First-principles data

According to ωB97M-V/SMD//B3LYP-D4 with 12 explicit outer waters plus a DLPNO-CCSD(T) correction found without them, [Al(H2O)6]³⁺(aq) + C6H4O2²⁻(aq) ⇌ [Al(C6H4O2)(H2O)4]⁺(aq) + 2 H2O (ligand, in any protonation state: catecholate) (remark: the same calculation in ωB97M-V/SMD missed its lab check; the method's mean absolute error on like measurements is 2.3 log units) has a binding constant expressed as log10 K at 25 °C of 20.1. According to ωB97X-D3(BJ), gaseous GeFI2⁻ (singlet, anion of: fluorodiiodogermyl radical) has a vibrational wavenumber in the harmonic approximation (mode 1 out of 6, lowest first) of 59 cm^-1, a vibrational wavenumber in the harmonic approximation (mode 2 out of 6, lowest first) of 134 cm^-1, a vibrational wavenumber in the harmonic approximation (mode 3 out of 6, lowest first) of 146 cm^-1, a vibrational wavenumber in the harmonic approximation (mode 4 out of 6, lowest first) of 207 cm^-1, a vibrational wavenumber in the harmonic approximation (mode 5 out of 6, lowest first) of 220 cm^-1 and a vibrational wavenumber in the harmonic approximation (mode 6 out of 6, lowest first) of 589 cm^-1. At the ωB97X-D3(BJ) level, gaseous Bi(NMe2)3⁺ (doublet, cation of: tris(dimethylamido)bismuth) shows a zero-point energy of 6.677 eV. At the HSE06 on r2SCAN geometries level, an O atom (bonded to 3 In and 1 Ga; 3.03 Å from the defect) at an O vacancy (charge 0; the missing O was bonded to 4 In; nearest metals In at 2.0 Å, In at 2.1 Å, In at 2.5 Å, In at 2.5 Å and Ga at 3.5 Å) in InGaZnO4 (amorphous, low density, 5.53 g/cm³) (remark: such values missed their lab check; a learned potential made the glass) shows a ¹⁷O quadrupolar coupling constant C_Q of -2.72 MHz. At the hybrid DFT (HSE06) level, germanium incorporated on the nitrogen sublattice in β-silicon nitride (charge -2, spin 1/2, on the N site with 3 Si at a mean 1.74 Å, about Cs symmetry, nucleus: Si with 4 N at 1.72 to 1.74 Å, 4.54 Å from the atom with the most spin) (remark: this charge is never the stable one; the isotropic part lacks core polarization) shows a weakest principal silicon-29 hyperfine coupling of -57.4 MHz, an intermediate-magnitude principal value of the ²⁹Si hyperfine tensor of -57.7 MHz and a ²⁹Si A-tensor eigenvalue of greatest magnitude of -68.2 MHz. According to PBEsol + dilute-defect thermodynamics, Al3Ru2 [I4/mmm, #139] (0.2 at.% Al-rich) (remark: the same calculation in r2SCAN missed its lab check on diffusion in compounds; uses lower magnetic states in which it wasn't relaxed) has a Q_eff for basal-plane diffusion via Al vacancies at 300 °C, E_f + E_m of 3.79 eV, a Q_eff for basal-plane diffusion via Ru vacancies at 300 °C, E_f + E_m of 3.40 eV, an effective activation energy for diffusion in the basal plane via the Al antisite-vacancy pair at 300 °C (formation + migration) of 3.03 eV, an effective activation energy for diffusion in the basal plane via the Ru antisite-vacancy pair at 300 °C (formation + migration) of 7.07 eV, an effective activation energy for divacancy-mediated diffusion in the basal plane at 300 °C (formation + migration) of 4.83 eV and a basal-plane apparent activation energy for diffusion by the Al interstitial mechanism at 300 °C, formation plus migration of 4.41 eV. At the scalar-relativistic LDA level, the ruthenium–platinum neutral-atom pair in isolation (lowest state found, E(AB) − E(A) − E(B)) (remark: not checked against measurements; lacks spin-orbit coupling, which matters here) shows an interatomic potential at 1.8 Å of -1.122 eV, an interatomic potential at 2 Å of -4.483 eV and an interatomic potential at 2.2 Å of -5.334 eV. According to rev-vdW-DF2, one Cu atom filling a single Ni vacancy 3.3 Å beneath the Ni/Si-terminated (010) facet of NiSi (shortest axis b, longest axis c) has a signed vertical distance of Cu above the clean slab's top atoms of -3.30 Å, a deviation of the copper atom from the regular lattice position of 0.05 Å, a nearest Cu–Si separation of 2.33 Å, a nearest Cu–Ni separation of 2.64 Å, a q_Bader(Cu) of -0.25 e and a maximal displacement magnitude among host atoms of 0.09 Å. According to PW6B95-D3(BJ)//ωB97X-D3(BJ), the protolytic cleavage of a ligand from TiF4 by (CH3)2NNH2 yielding Ti(CH3N(CH3)NH)F3 and HF in the gas phase (remark: the same calculation in ωB97M-V missed its lab check on activation energies; the saddle lies below the separated products) has an enthalpy barrier at 298 K with respect to the free reactants on the singlet potential energy surface of 21.5 kJ mol⁻¹. At the DFT (LDA) level, Y:Hf0.5Zr0.5O2, monoclinic P21/c, with Y on 6.25% of cation sites, compensating V_O on 1.56% and uncompensated V_O on 1.56% of O sites (no applied stress, one SQS realization with cell contents Hf15Zr15Y2O62) (remark: not checked against measurements) shows a computed band gap (counting any defect levels) of 0.72 eV. According to DFT (r2SCAN), the (111) γ-surface point halfway along 1/6[11-2] in a random fcc Ag0.5Au0.5 alloy (solute atoms not allowed to segregate) (remark: not checked against measurements) has an E_GSF of 97.7 mJ/m². At the RPBE ΔSCF on r2SCAN+rVV10 geometries level, a C atom (in CH3Al; bonded to 3 H and Al) of reacted AlMe3 (split into CH3Al (on W) and 2 × CH3 (on W)) on bare W(110) (coverage 0.88 per nm²) (remark: not checked against measurements; other products may be lower) shows a C 1s XPS chemical shift vs. gas-phase Al(CH3)3 (its C bonded to 3 H and Al), corrected by adding the work function of the surface without the adsorbate of -1.23 eV. At the transition-state theory on rev-vdW-DF2//r2SCAN+rVV10 level, the reaction O-H* + Hf(NMe2)4 → O-Hf(NMe2)3* + HNMe2 (Hf(NMe2)4 = tetrakis(dimethylamido)hafnium) on HfO2(-111) (monoclinic, hydroxylated, terminal OH 2.3/nm², bridging OH 2.3/nm²) (in-plane cell area 1.31 nm², pressure of the gas 10 Pa) (remark: this method missed its lab check on sticking probabilities) shows a log10 of net reaction events per site per second at 150 °C, disregarding competing reactions of 4.1, a log10 of net reaction events per site per second at 250 °C, disregarding competing reactions of 4.1, a log10 of net reaction events per site per second at 350 °C, disregarding competing reactions of 4.0 and a log10 of net reaction events per site per second at 450 °C, disregarding competing reactions of 4.0. At the DFT (PBEsol) level, perovskite SrTiO3 with 3 Ba for Sr in 4 formula units (lowest arrangement found, (111) film clamped to the lattice of SrRuO3, space group Pm, pseudocubic axes a ≤ b ≤ c, single domain at 0 K and fixed strain) (remark: the same calculation in r2SCAN+rVV10 missed its lab check; for one orientation of the dopants; seems to include a switch that may be irreversible; the cell is polar, so this may be a frozen ferroelectric's response; r2SCAN+rVV10 missed a lab check of how strain shifts anatase's soft mode; omits the quantum motion that keeps real SrTiO3 non-polar) shows a field-induced polarization perpendicular to the film at 1 MV/cm, for the softer field polarity of 61.53 μC/cm2 and an electrostatic energy density stored at 1 MV/cm in the dielectrically softer direction along the film normal of 2.27 J/cm³. At the PBE0-D3(BJ)//ωB97X-D3(BJ) level, gaseous RuS (name: ruthenium monosulfide) (remark: not checked against measurements) shows a vertical ionization potential of 8.33 eV, an EA_vert of 1.50 eV, an adiabatic electron affinity (AEA) of 1.52 eV and an anion vertical detachment energy of 1.52 eV. According to r2SCAN ΔSCF, an In atom (with a share of the trapped electrons; neighbours O at 2.12, 2.18, 2.34 and 2.49 Å; nearest metal In at 2.79 Å; 3.41 Å from the defect) at interstitial H (charge -1; as a hydroxyl; nearest metals Ga at 2.4 Å, In at 2.4 Å, Ga at 2.4 Å, In at 2.7 Å and Ga at 2.7 Å) in amorphous In-Ga oxide (In:Ga = 2:1) (remark: not checked against measurements; a learned potential made the glass; the structure isn't a minimum in HSE06; metals trap two of the electrons, and in HSE06 such forms are almost never as stable as charge +1; without the cell's charged background, about 0.2 eV higher per unit of positive charge) has a ΔBE(In 3d) relative to the In mean in the defect-free film of -0.18 eV.